Task: estimate the HSE06 result for LiTlSe<sub>2</sub> (I-42d).
Answer: lattice constant a 6.018 Å, lattice constant c 12.02 Å, density 5.634 g/cm³, mean distance to the nearest neighbour 2.580 Å and shortest distance between two atoms 2.554 Å

Task: estimate the r2SCAN result for Zr<sub>3</sub>TiN (R-3m).
Answer: lattice constant a 6.358 Å and lattice constant c 7.789 Å

Q: What does HSE06 give for Sc<sub>2</sub>PbZrO<sub>6</sub> (R3)?
A: The lattice constant a is 5.554 Å and the lattice constant c is 14.62 Å.

Q: What does PBEsol give for an Al-on-In substitution in Cr<sub>2</sub>InSe<sub>4</sub> (I4<sub>1</sub>/amd) (1 in 4)?
A: The lattice constant a is 7.579 Å, the lattice constant c is 10.73 Å, the mean distance from the doped site to its 4 nearest neighbours is 2.456 Å and the change in volume per atom is -2.089 %.

Q: What does PBEsol give for ZnSiCS (P3m1)?
A: The lattice constant a is 3.290 Å, the lattice constant c is 5.901 Å, the density is 4.128 g/cm³, the mean distance to the nearest neighbour is 2.032 Å and the mean distance from Si to its 3 nearest neighbours is 1.953 Å.

Q: What does r2SCAN give for Bi substituting for Te (next to 6 Li and 3 Na) in NaLiTe (P-62m) (5.56% Bi)?
A: The lattice constant a is 7.475 Å, the lattice constant c is 4.590 Å, the mean distance from the doped site to its 9 nearest neighbours is 3.079 Å and the change in volume per atom is 0.350 %.

Q: What does r2SCAN give for LiSrCrF<sub>6</sub> (P312)?
A: The lattice constant a is 5.142 Å and the lattice constant c is 5.236 Å.

Task: estimate the r2SCAN result for a Sn-on-Sb substitution (site 2 of 3) in La<sub>2</sub>AuSb<sub>4</sub> (P-4m2) (6.25% Sn) (remark: doubtful: differences from other cells or methods may come from unequal k-meshes, smearings or other settings).
Answer: lattice constant a 4.497 Å, lattice constant c 10.12 Å, mean distance from the doped site to its 8 nearest neighbours 3.327 Å and change in volume per atom 0.016 %

Q: What does r2SCAN give for rock-salt PbSe?
A: The lattice constant a is 6.178 Å.
As measured, PbSe (Fm-3m) has a = 6.123 Å (rocksalt).

Task: estimate the r2SCAN result for CoAuIn3 (P3m1).
Answer: lattice constant a 4.517 Å, lattice constant c 5.527 Å, density 10.21 g/cm³, mean distance to the nearest neighbour 2.701 Å and shortest distance between two atoms 2.649 Å

Q: What does r2SCAN give for Rh<sub>3</sub>Bi<sub>2</sub>S<sub>2</sub> (R-3m)?
A: The lattice constant a is 5.909 Å and the lattice constant c is 13.40 Å.

Q: What does r2SCAN give for Fe<sub>2</sub>Rh<sub>2</sub>Pt<sub>5</sub> (Fmmm)?
A: The lattice constant a is 3.906 Å, the lattice constant b is 11.37 Å, the lattice constant c is 11.72 Å, the density is 16.50 g/cm³, the mean distance to the nearest neighbour is 2.662 Å and the shortest distance between two atoms is 2.656 Å.

Q: What does r2SCAN give for a Bi-on-Ir substitution in Sc<sub>2</sub>Ir<sub>2</sub>O<sub>7</sub> (Fd-3m) (1 in 8)?
A: The lattice constant a is 9.965 Å, the mean distance from the doped site to its 6 nearest neighbours is 2.300 Å and the change in volume per atom is 3.492 %.

Q: What does r2SCAN give for W2MoVO8 (Cmmm)?
A: The lattice constant a is 6.659 Å, the lattice constant b is 6.835 Å, the lattice constant c is 5.801 Å, the density is 8.082 g/cm³, the mean distance to the nearest neighbour is 1.958 Å and the shortest distance between two atoms is 1.925 Å.

Task: estimate the r2SCAN result for Ag<sub>2</sub>Ga<sub>2</sub>SeTe<sub>3</sub> (C2).
Answer: lattice constant a 13.29 Å, lattice constant b 6.314 Å, lattice constant c 6.234 Å, density 5.821 g/cm³, mean distance to the nearest neighbour 2.574 Å and β of the conventional cell 117.0 °

Q: What does PBEsol give for RhPd3Te6 (R3)?
A: The lattice constant a is 7.084 Å and the lattice constant c is 16.06 Å.

Q: What does r2SCAN give for BeHg<sub>4</sub>S<sub>2</sub>Se<sub>3</sub> (Imm2)?
A: The lattice constant a is 4.090 Å, the lattice constant b is 4.092 Å, the lattice constant c is 30.40 Å, the density is 7.262 g/cm³, the mean distance to the nearest neighbour is 2.511 Å and the mean distance from Be to its 4 nearest neighbours is 2.328 Å.

Q: What does r2SCAN give for Ge substituting for As (site 2 of 2) in In6PAs2Sb3 (P3m1) (1 in 6)?
A: The lattice constant a is 4.446 Å, the lattice constant c is 21.94 Å, the mean distance from the doped site to its 4 nearest neighbours is 2.628 Å and the change in volume per atom is -0.137 %.

Task: estimate the r2SCAN result for Pb substituting for Si in Pd4SiP (Fddd) (1 in 4).
Answer: lattice constant a 8.313 Å, lattice constant b 8.318 Å, lattice constant c 11.17 Å, mean distance from the doped site to its 8 nearest neighbours 2.767 Å and change in volume per atom 4.710 %

Q: What does HSE06 give for Fe substituting for In in InNbO4 (P2/c) (1 in 4)?
A: The lattice constant a is 4.790 Å, the lattice constant b is 5.759 Å, the lattice constant c is 5.101 Å, the mean distance from the doped site to its 6 nearest neighbours is 2.068 Å and the change in volume per atom is -2.384 %.

Q: What does r2SCAN give for CrPt<sub>2</sub>Pd (P4/mmm)?
A: The lattice constant a is 3.894 Å and the lattice constant c is 3.886 Å.

Task: estimate the r2SCAN result for MnPd4Zn3 (Pmmm).
Answer: lattice constant a 3.409 Å, lattice constant b 4.088 Å, lattice constant c 8.149 Å, density 9.898 g/cm³, mean distance to the nearest neighbour 2.649 Å and mean distance from Pd to its 12 nearest neighbours 2.734 Å

Q: What does r2SCAN give for a Te-on-Bi substitution (site 2 of 2) in SrPdBi<sub>2</sub>O<sub>6</sub> (R3) (1 in 8)?
A: The lattice constant a is 5.959 Å, the lattice constant c is 14.80 Å and the mean distance from the doped site to its 6 nearest neighbours is 2.268 Å.

Task: estimate the r2SCAN result for Ga substituting for Cu in CuCr2Te4 (I41/amd) (1 in 4).
Answer: lattice constant a 7.981 Å, lattice constant c 11.28 Å, mean distance from the doped site to its 4 nearest neighbours 2.639 Å and change in volume per atom 2.151 %